Calculated properties

Sr2TiF6 [Cmcm] by r2SCAN+U => formation energy -3.9 eV/atom
hexagonal V2MoS6 [No. 194] by r2SCAN+rVV10 => formation energy -1.0 eV/atom
cubic Nb3Ru [No. 223] by r2SCAN => formation energy -0.2 eV/atom
hexagonal La2Mg3Ge3 [No. 194] by r2SCAN => formation energy -0.7 eV/atom
monoclinic Bi2B9S9 [No. 10] by r2SCAN+rVV10 => formation energy -0.4 eV/atom
ZnFeInO4 [P21/c] by r2SCAN+U => formation energy -1.8 eV/atom
orthorhombic Cr2ZnGe [No. 63] by r2SCAN => formation energy 0.0 eV/atom
RuV2O6 [P21/c] by r2SCAN+U => formation energy -2.0 eV/atom
monoclinic SrCdAlF7 [No. 14] by r2SCAN => formation energy -3.5 eV/atom
monoclinic Th5FePd14 [No. 12] by r2SCAN => formation energy -0.8 eV/atom
Y4B3 [Pmmm], no spin by r2SCAN => formation energy -0.4 eV/atom
cubic Fr2Te [No. 225] by r2SCAN => formation energy -1.2 eV/atom
Cu2PdGeO5 [P-1] by r2SCAN => formation energy -1.1 eV/atom
tetragonal Li3Be2As2Cl [No. 139] by r2SCAN => formation energy -0.9 eV/atom
YFe2GeC [Cmcm] by r2SCAN => formation energy -0.4 eV/atom
ZnRh2SnO6 [Cm] by r2SCAN+rVV10 => formation energy -1.4 eV/atom
monoclinic GaMo3N5 [No. 8] by r2SCAN => formation energy -0.5 eV/atom
orthorhombic HfBe2B10 [No. 64] by r2SCAN => formation energy 0.0 eV/atom
tetragonal Nb9VO25 [No. 85] by r2SCAN+rVV10 => formation energy -2.9 eV/atom
cubic K4FeTe3 [No. 198] by r2SCAN+rVV10 => formation energy -0.9 eV/atom
hexagonal Sc3Co3SnGe2 [No. 189] by r2SCAN => formation energy -0.6 eV/atom
monoclinic MoPdAg2 [No. 10] by r2SCAN => formation energy 0.0 eV/atom
LaHfFe2 [Pmm2] by r2SCAN => formation energy 0.0 eV/atom
monoclinic GeTaN3 [No. 9] by r2SCAN => formation energy -0.5 eV/atom